ScInAl2O6 (P-3m1) / SevenNet-l3i5 (machine-learned potential) / arithmetic mean of the Voigt and Reuss shear moduli 90.54 GPa / Young's modulus (Voigt–Reuss–Hill average) 233.7 GPa / elastic stiffness c11 288.3 GPa / elastic stiffness c12 144.4 GPa / elastic stiffness c13 129.2 GPa / elastic stiffness c33 292.3 GPa
Cd1 Mg1 S4 Zn2 (P3m1, trigonal) / GGA-PBEsol / E_form -0.91 eV atom⁻¹
C4 Cr1 Ti2 W1 (R-3m, rhombohedral) / GGA-PBE (remark: doubtful: the cell and its end members may not have kept one structure) / ΔE_mix vs. R-3m TiCrC2 and R-3m TiWC2 8.358 meV/atom
ordered Sn0.5Ge0.5 (1 0 0) (Pmma, orthorhombic), H-passivated thin film, t = 10.8 Å / GGA-PBEsol / EA 3.96 eV
C1 N1 Nb1 Ti1 (11-20) (P3m1, trigonal), 8.9 Å thick film / GGA-PBEsol / surface formation energy 2.63 J/m^2
BiSbSeTe2 (P1), neutral Sb-on-Bi antisite (next to 2 Se and 4 Te), 30-atom cell, from the pure elements / GGA-PBE (remark: doubtful: it includes the strain energy of another functional's geometry) / ΔE_f 0.25 eV
wurtzite gallium antimonide (10-10) (P63mc, hexagonal), 7.6 Å thick film / revPBE / E_vac − E_VBM 4.33 eV [experiment: GaSb (F-43m): ionisation energy 4.8 eV (photoemission threshold)]
Ca1 Hf1 O6 Pb1 Ti1 (Pm, monoclinic) / r2SCAN meta-GGA (remark: doubtful: it includes the strain energy of another functional's geometry) / E_form -3.12 eV atom⁻¹